Computed values

| compound | space group | system | theory | remark | Y 3d binding energy shift relative to defect-free bulk in the initial-state approximation (single atom 3.1 Å from the defect centre) [eV] | Y 3d binding energy shift relative to defect-free bulk in the initial-state approximation (single atom 4.0 Å from the defect centre) [eV] | Y 3d binding energy shift relative to defect-free bulk in the initial-state approximation (single atom 4.4 Å from the defect centre) [eV] | Y 3d binding energy shift relative to defect-free bulk in the initial-state approximation (single atom 4.5 Å from the defect centre) [eV] | Y 3d binding energy shift relative to defect-free bulk in the initial-state approximation (single atom 4.8 Å from the defect centre) [eV] |
|---|---|---|---|---|---|---|---|---|---|
| cubic yttrium oxide | Ia-3, cubic | Si-Zr pair (SiY–ZrY), 0 charge state, on the yttrium site with 6 oxygen neighbors between 2.25 and 2.33 Å | r²SCAN | such values missed their lab check, which had only other elements | 0.31 | 0.28 | 0.00 | 0.23 | 0.08 |